Computed values

According to PBEsol (partly with r2SCAN force constants) + T-matrix, a substitutional Li impurity at the Ga site in α-GaN (charge -2) (remark: not checked against measurements; the defect's scattering is probably a little low; a charged defect's resonance can depend on the cell's size) has a lowest resonance frequency in phonon scattering from the phase shifts, including broad resonances of 7.5 THz.